Calculated properties

- zinc-blende ZnSe in F-43m, interstitial Pt: r²SCAN shortest Pt–Se bond length, q = +1 2.38 Å